Calculated properties

Task: estimate the r2SCAN+rVV10 with dielectric-dependent hybrid r2SCAN band edges result for I-42d CuInSe2(110) on F-43m AlAs(110) (remark: this method missed its lab check).
Answer: CBO (CuInSe2 relative to AlAs) -1.14 eV

Task: estimate the r2SCAN+rVV10 with HSE06 band edges result for F-43m InAs(110) on F-43m CdSe(110) (remark: this method missed its lab check).
Answer: CBO (InAs relative to CdSe) -0.29 eV